Computed values

LaTa2Al4 (I4/mmm, No. 139) by r2SCAN => bare conduction-electron plasma energy Ep 3.58 eV, lowest unscreened intraband plasma energy over electric-field directions 3.19 eV, energy of the lowest-lying plasmon 15.60 eV, αs (opaque sample) 45 %, luminous transmittance of a 10 nm thick film 21 %, width of the hyperbolic frequency range 0.00 eV
HfNbC2 (P4/mmm, No. 123) by r2SCAN => bare conduction-electron plasma energy Ep 6.22 eV, lowest unscreened intraband plasma energy over electric-field directions 5.98 eV, energy of the lowest-lying plasmon 21.95 eV, αs (opaque sample) 47 %, luminous transmittance of a 10 nm thick film 45 %, width of the hyperbolic frequency range 0.00 eV
Pt2GaSb (P-6m2, No. 187) by r2SCAN => bare conduction-electron plasma energy Ep 6.96 eV, lowest unscreened intraband plasma energy over electric-field directions 5.46 eV, energy of the lowest-lying plasmon 15.58 eV, plasmonic FOM (−Re ε/Im ε) at 633 nm 0.54, αs (opaque sample) 36 %, luminous transmittance of a 10 nm thick film 32 %
TiCoPtZn (F-43m, No. 216) by r2SCAN => bare conduction-electron plasma energy Ep 3.36 eV, energy of the lowest-lying plasmon 14.58 eV, αs (opaque sample) 47 %, luminous transmittance of a 10 nm thick film 16 %, average interband dielectric loss factor ε″ over the 800–2500 nm band 22
Ti2Rh5Ir (Pbam) by r2SCAN => bare conduction-electron plasma energy Ep 5.33 eV, lowest unscreened intraband plasma energy over electric-field directions 5.24 eV, energy of the lowest-lying plasmon 9.76 eV, αs (opaque sample) 33 %, luminous transmittance of a 10 nm thick film 9 %, width of the hyperbolic frequency range 0.00 eV
SrRuP (P4/nmm, No. 129) by r2SCAN+rVV10 => bare conduction-electron plasma energy Ep 2.79 eV, lowest unscreened intraband plasma energy over electric-field directions 2.10 eV, energy of the lowest-lying plasmon 9.67 eV, αs (opaque sample) 55 %, luminous transmittance of a 10 nm thick film 41 %, width of the hyperbolic frequency range 0.00 eV
SrCoB (P4/nmm, No. 129) by r2SCAN+rVV10 => bare conduction-electron plasma energy Ep 2.11 eV, lowest unscreened intraband plasma energy over electric-field directions 1.58 eV, energy of the lowest-lying plasmon 10.61 eV, plasmonic FOM (−Re ε/Im ε) at 633 nm 0.00, αs (opaque sample) 54 %, luminous transmittance of a 10 nm thick film 50 %
Sc5CuZn4 (P4/mmm, No. 123) by r2SCAN => bare conduction-electron plasma energy Ep 4.37 eV, lowest unscreened intraband plasma energy over electric-field directions 3.90 eV, energy of the lowest-lying plasmon 13.33 eV, αs (opaque sample) 48 %, luminous transmittance of a 10 nm thick film 32 %, width of the hyperbolic frequency range 0.00 eV
CaPd2SbH (Cmcm, No. 63) by r2SCAN => bare conduction-electron plasma energy Ep 4.00 eV, lowest unscreened intraband plasma energy over electric-field directions 2.98 eV, energy of the lowest-lying plasmon 13.53 eV, αs (opaque sample) 54 %, luminous transmittance of a 10 nm thick film 47 %, width of the hyperbolic frequency range 0.00 eV
CrFeRh (I4mm, No. 107) by r2SCAN => bare conduction-electron plasma energy Ep 1.89 eV, lowest unscreened intraband plasma energy over electric-field directions 1.07 eV, plasmonic FOM (−Re ε/Im ε) at 633 nm 0.15, αs (opaque sample) 38 %, luminous transmittance of a 10 nm thick film 14 %, width of the hyperbolic frequency range 0.00 eV
Sr2MgZn2 (C2/c, No. 15) by r2SCAN => bare conduction-electron plasma energy Ep 3.10 eV, lowest unscreened intraband plasma energy over electric-field directions 2.68 eV, energy of the lowest-lying plasmon 10.03 eV, plasmonic FOM (−Re ε/Im ε) at 633 nm 1.6, αs (opaque sample) 26 %, luminous transmittance of a 10 nm thick film 48 %
Ti4MoGa3 (I4/mmm, No. 139) by r2SCAN => bare conduction-electron plasma energy Ep 2.37 eV, lowest unscreened intraband plasma energy over electric-field directions 2.22 eV, energy of the lowest-lying plasmon 17.46 eV, αs (opaque sample) 45 %, luminous transmittance of a 10 nm thick film 18 %, width of the hyperbolic frequency range 0.00 eV